α-cristobalite SiO2(101) slab bearing 4.9 single silanols (≡Si-OH) per square nanometer of surface, band of the O-H stretch of OH bonded to Hf (the higher in wavenumber of 2 such; one mode per cell) at the reacting site after the step Hf-O-H* + SiH3(NiPr2) → Hf-O-SiH3* + HNiPr2 (earlier: HfCl4 binds at O-H and loses Cl as HCl, then H2O replaces the grafted group's Cl with OH, releasing HCl (three times)), 1.6 nm² cell
functional: r²SCAN+rVV10
remark: not checked against measurements; the product may have lower forms
out-of-plane IR intensity per cell: 0.7 km/mol

YIr3B2 in P6/mmm, No. 191, r2SCAN structure
functional: DFT-r2SCAN
ballistic conductance per unit area across the (0001) plane: 0.661 ×10¹⁵ S/m²
ballistic conductance per unit area across the (10-10) plane: 0.343 ×10¹⁵ S/m²
ballistic conductance per unit area across the (11-20) plane: 0.345 ×10¹⁵ S/m²
ballistic conductance per unit area across the (10-11) plane: 0.601 ×10¹⁵ S/m²

bare W(110), reaction Hf(NO3)4 → HfN4O12* (with its ring open) at a full inhibitor layer of (dimethylamino)trimethylsilane (bound by SiMe3(NMe2) → SiC5H14N* + ½ H2; 2.0 per nm²), 1.48 nm² cell
functional: rev-vdW-DF2//r²SCAN+rVV10
remark: not checked against measurements; other bonds change too; the inhibitors move aside, over an unknown barrier
reaction energy from the separated reactants to the adsorbed products: -8.42 eV

post-reaction complex for the gas-phase ligand metathesis MoCl5 + AlH(CH3)2 → MoHCl4 + Al(CH3)2Cl, doublet
functional: r²SCAN-D4//ωB97X-D3(BJ)
remark: not checked against measurements
H(298 K) − ΣH(free reactants, 298 K): -181.6 kJ/mol

loss of one Si atom from adsorbed SiOH to the Mo(111) surface, leaving OH* and Si*
functional: rev-vdW-DF2
remark: not checked against measurements
surface reaction energy ΔE, each adsorbate in its own cell: -0.46 eV

NH2/NH-terminated amorphous Si3N4 (4.3 NH2/nm², 4.3 NH/nm²), tricarbonyl(trimethylenemethane)ruthenium adsorbed on a full inhibitor layer of acetylacetone (enol) (bound by Hacac + NH2* → C5H7O2* + NH3; 3.4 per nm²), less one molecule per cell,, 1.16 nm² cell, gas at 10 Pa
functional: transition-state theory on ωB97M-V//r²SCAN+rVV10
remark: not checked against measurements; one patch of a glass that a learned potential made; the slab has a lower form; with estimated vibrations
log10 of the fractional coverage of physisorbed or chemisorbed intact molecules in equilibrium with the gas at 250 °C, not counting reactions: -7.7

H-terminated Ge(110) except at the reaction site, reaction P(SiH3)3(g) → P(SiH3)2* + SiH3* (dissociative adsorption) at two bonded surface atoms (bare Ge and bare Ge), 1.36 nm² cell
functional: rev-vdW-DF2//r²SCAN+rVV10
remark: not checked against measurements
precursor-state adsorption energy before reaction (negative = bound): -0.83 eV
E_rxn (product vs. separated reactants): -1.22 eV

amorphous 1:4:1 indium-gallium-zinc oxide, O vacancy (charge +1; the missing O was bonded to 1 In and 2 Ga; nearest metals Ga at 1.7 Å, Ga at 2.2 Å, In at 2.5 Å, Ga at 3.1 Å and Ga at 3.4 Å)
functional: LAK on r²SCAN geometries
remark: not checked against measurements; a learned potential made the glass; this form is never the stable one in HSE06
overall ESR hyperfine broadening from In, Ga and H nuclei (standard deviation σ): 104.7 mT
RMS field spread σB of the whole In, Ga and H EPR hyperfine pattern about its center of gravity (largest single-nucleus contribution excluded): 5.1 mT
spin PR (fraction of the ~170-atom supercell): 0.028

polar o-ZrO2 co-doped with cation-site Nb (3.12%) and anion-site N (1.56%), stress-free, one quasi-random Zr31NbO63N cell
functional: DFT-PBEsol
remark: not checked against measurements
K_VRH: 207 GPa
shear modulus (Voigt–Reuss–Hill average): 104 GPa

a-InGaZnO4 (cooling rate 3 K/ps), O atom (bonded to 1 In and 2 Ga at 1.86 to 2.13 Å), defect-free, quenched sample 7
functional: r²SCAN with semicore states
remark: such values missed their lab check; a learned potential made the glass
oxygen-17 quadrupolar coupling C_Q: 5.93 MHz

bare (111) surface of cubic bixbyite In2O3, surface In atom (bonded to 5 O, and to O of the adsorbate; 1.2 Å below the adsorbate-free surface's top heavy atom; one of 2 alike) beside reacted acetic acid (split into C2H3O2 (on In) and H (on O)), coverage 0.56 per nm²
functional: r²SCAN ΔSCF on r²SCAN+rVV10 geometries
remark: its calibration, in a metal, may not carry over; other products may be lower
BE(In 3d5/2) relative to E_vac of the surface prior to adsorption (single-line experimental calibration): 449.55 eV

gaseous NiCp, name: (cyclopentadienyl)nickel
functional: ωB97M-V without VV10//ωB97X-D3(BJ)
electric dipole moment: 2.42 D

clean (010) face of orthorhombic NiSi (Pnma, shortest axis b), Cl atom (bonded to B, and to Ni of the surface) of intact adsorbed BCl3, coverage 0.89 per nm²
functional: RPBE ΔSCF on r²SCAN+rVV10 geometries
remark: not checked against measurements; the thin slab distorts; the surface is metastable, as it has a lower form; at best metastable, as a reacted form is lower
ΔBE(Cl 2p3/2) vs. Cl bonded to B in BCl3(g) (adsorbate-free surface work function Φ added): -2.99 eV

(111) surface of silicon with one H atop every top-layer Si atom, etch step (*Si)2SiF2 + HF(g) → (*Si)SiF3 + *SiH (HF breaking the Si-Si back bond; once the site has reacted with 1 HF), 1.15 nm² cell
functional: ωB97M-V//r²SCAN+rVV10
remark: r2SCAN+rVV10 missed its lab check on barriers
forward activation barrier starting from the adsorbed reactant: 1.49 eV
transition-state energy relative to the separated reactants: 1.24 eV
backward reaction barrier: 2.54 eV

trivalent silicon defect bonded to three oxygen atoms near the SiO2/Si(001) interface in model 2, 2.6 Å into the amorphous SiO2 from interface 1, total charge 0, reaction: Si• + HF → Si-F + H
functional: r²SCAN+rVV10
remark: one path at one site in one model; the released atom ends up bonded, not free; the reactants have a lower arrangement; not checked against measurements
initial-state energy relative to the isolated neutral dangling bond and gas-phase HF: 0.10 eV

K–Fe pair (neutral atoms, isolated), lowest electronic state found, relative to the separate atoms
functional: scalar-relativistic Hartree-Fock
remark: not checked against measurements
interatomic potential at 0.2 Å: 9379.2 eV
interatomic potential at 0.25 Å: 5854.8 eV
interatomic potential at 0.3 Å: 3807.1 eV
interatomic potential at 0.35 Å: 2549.7 eV
interatomic potential at 0.4 Å: 1773.5 eV
interatomic potential at 0.45 Å: 1281.7 eV